Within GGA-PBEsol, a neutral Sn monovacancy in Zr₆CoSn₂ (P-62m, #189) (27-site supercell, all Δμ = 0 relative to the elemental phases) is found to have an energy of formation of 3.45 eV.
A neutral Y interstitial in YMo6Se8 (R-3) (30-atom cell, from the pure elements) was studied in r²SCAN+rVV10, where its energy of formation equals -0.77 eV.
Within r²SCAN+D3(BJ)-ATM, a neutral Ca vacancy in Rb2CaMgSb2 (P-4m2) (24-atom cell, from the pure elements) is found to have an energy of formation of 3.99 eV.
Within MACE-MPA-0 (machine-learned potential), a neutral Ge-on-Ga antisite in ZnGa2GeO6 (P-3m1) (40-atom cell, from the pure elements) is found to have an energy of formation of 0.93 eV.
A neutral Li interstitial in Sn3Br2I4 (P-3m1) (36-atom cell, from the pure elements) was studied in MACE-MPA-0 (machine-learned potential) (remark: doubtful: it includes the strain energy of another functional's geometry), where its energy of formation equals -1.22 eV.
Within r²SCAN+SOC, a neutral Ge monovacancy in Ti₃TaGe₂Si₆ (C222, #21) (24-site supercell, all Δμ = 0 relative to the elemental phases) (remark: doubtful: it includes the strain energy of another functional's geometry) is found to have an energy of formation of 1.96 eV.
A neutral H interstitial in Mg2Cd2S3Se (Cmmm) (32-atom cell, from the pure elements) was studied in GGA-PBEsol, where its energy of formation equals 1.01 eV.
Within r²SCAN, neutral antisite Hf on the Al sublattice in Hf₃Rh₂NiInAl₂ (Cm, #8) (27-site supercell, all Δμ = 0 relative to the elemental phases) is found to have an energy of formation of 1.25 eV.
Within GGA-PBEsol, neutral antisite Pt on the Fe sublattice (next to 13 Fe and 1 Pt) in Fe₈Pt (I4/mmm, #139) (Fe-rich limit, 27-atom supercell) (remark: doubtful) is found to have an energy of formation of -0.11 eV.
Within rMS-RPBEl, a neutral O monovacancy (site 1 of 3) in BaNbP₂O₈ (C2/m, #12) (36-site supercell, all Δμ = 0 relative to the elemental phases) (remark: doubtful: it includes the strain energy of another functional's geometry) is found to have an energy of formation of 3.86 eV.
Within MACE-MPA-0 (machine-learned potential), a neutral S vacancy in KAlS2 (C2/c) (32-atom cell, from the pure elements) is found to have an energy of formation of 3.70 eV.
Within MACE-MPA-0 (machine-learned potential), neutral H in an interstitial position in MnCr₂GeS₆ (R3, #146) (30-site supercell, all Δμ = 0 relative to the elemental phases) is found to have an energy of formation of 0.33 eV.